First-principles data

Calculations on the point defect V_Nb⁰ in NbWSi₄ (space group Cmmm, #65) (36-atom cell) with PBEsol yield an average outward breathing displacement of the defect's nearest neighbours of -0.078 Å and a maximum host-atom displacement of 0.131 Å.
Calculations on Si₂GeC (space group P-4m2, #115) with PBE yield an atomic volume of 15.3 Å^3/atom.
Calculations on the point defect P_S (3-fold site) in a sheet of Bi₄S₃Te₃ (1 in 6) with PBE (remark: doubtful: the moment doesn't fit the electron count, so bands are partly filled on this k-mesh) yield a total spin magnetic moment of the cell of 0.834 μB and a largest local spin magnetic moment μ_spin of 0.190 μB.
Calculations on YRe₂SiC (space group Cmcm, #63) with WC yield a density of electronic states g(E) within roughly 0.4 eV on either side of the Fermi level of 0.483 states/eV per atom.
Calculations on a (10-10)-oriented surface of GaNbC₂ (space group P6₃mc, #186) (5.9 Å film) with PBEsol yield a theoretical bandgap energy of 0.32 eV.
Calculations on the point defect S_Se⁰ (next to 3 W) in W₃MoS₆Se₂ (space group Cm, #8) (36-atom cell, from the pure elements) with r²SCAN+rVV10 (remark: doubtful: it includes the strain energy of another functional's geometry) yield an E_f of -0.62 eV.
Calculations on monoclinic sodium hydroxide (space group P2₁/m, #11) with HSE06@PBE yield a theoretical min. direct gap of 4.883 eV.
With PBE+D3(BJ), we obtain for a (010)-oriented surface of Cu₂ClBr (space group Pmc2₁, #26) (19.8 Å film) an IP of 5.01 eV.
With r²SCAN, we obtain for TiRuO₃ (space group R3c, #161) a m_h* (harmonic average over directions) of 1.103 m0.
Calculations on titanium oxybromide (space group Pmmn, #59) with LDA (remark: doubtful: it includes the strain energy of another functional's geometry) yield an enthalpy of formation of -2.53 eV atom⁻¹.
Calculations on a (11-20)-oriented surface of Li₂ClBr (space group P3m1, #156) (12.0 Å film) with HSE06 yield a theoretical bandgap energy of 6.50 eV.
With PBEsol, we obtain for a (100)-oriented surface of C11b Cr₂Al (7.3 Å film) (remark: doubtful) a WF of 3.99 eV.
With PBEsol, we obtain for a (111)-cut slab of Fe₃Pt (about 9 Å thick, with Os for the outermost Fe) a magnetization M of 0.91 μB/atom.
Calculations on a (001)-oriented surface of rock-salt yttrium antimonide (12.2 Å film) with PBE yield a WF of 4.12 eV.
With PBE, we obtain for the point defect Al_Sn (next to 2 Si and 2 Sn) in Sn₄Ge₃Si₃ (space group Imm2, #44) (25% Al) an a-axis lattice constant of 4.105 Å, a lattice parameter b of 4.212 Å, a c lattice constant of 30.53 Å, a mean distance between the dopant and its 4 nearest neighbours of 2.626 Å and a relative change in volume per atom of -3.885 %.
With PBE, we obtain for a neutral N vacancy in CuAu-ordered GaAlN2 (space group P-4m2) (32-atom cell) an average outward breathing displacement of the defect's nearest neighbours of -0.037 Å and a maximum host-atom displacement of 0.104 Å.
Calculations on a (10-10)-cut slab of PdAuSn₂ (about 15 Å thick, with Sb for the outermost Sn) with PBE (remark: doubtful) yield a density of electronic states g(E) within roughly 0.2 eV on either side of the Fermi level of 0.508 states/eV per atom.
Calculations on a (10-10)-oriented surface of tantalum carbide (space group P6₃mc, #186) (14.7 Å film) with PBEsol yield a density of electronic states g(E) within roughly 0.2 eV on either side of the Fermi level of 0.361 states/eV per atom.
With PBE, we obtain for Zr₃NbC₄ (space group R-3m, #166) an a-axis lattice constant of 3.286 Å, a c lattice constant of 32.24 Å, a ρ of 6.849 g/cm³, an average nearest-neighbour interatomic distance of 2.312 Å and a minimum interatomic distance of 2.275 Å.
With LDA, we obtain for MgZnO₂ (space group P4/mmm, #123) an a-axis lattice constant of 2.970 Å, a c lattice constant of 4.190 Å, a ρ of 5.469 g/cm³, an average nearest-neighbour interatomic distance of 2.095 Å and a minimum interatomic distance of 2.095 Å.
Calculations on the point defect C_N (site 3 of 3) in YSc₂N₃ (space group P-3m1, #164) (16.7% C) with PBEsol (remark: doubtful) yield a total spin magnetic moment of the cell of 0.102 μB and a largest local spin magnetic moment μ_spin of 0.078 μB.
With PBEsol, we obtain for a (311)-oriented surface of face-centered cubic rhodium (9.1 Å film) a density of electronic states g(E) within roughly 0.2 eV on either side of the Fermi level of 1.487 states/eV per atom.
Calculations on the (010) surface of TiPtNiAl3 (space group Amm2) (5.8 Å film) with PBE yield a WF of 4.15 eV.
With PBEsol, we obtain for a (11-20)-oriented surface of NaBeAs (space group P6₃/mmc, #194) (5.7 Å film) an average nearest-neighbour interatomic distance of 2.359 Å, a distance between the top and bottom atomic planes of the slab of 4.185 Å and a minimum interatomic distance of 2.058 Å.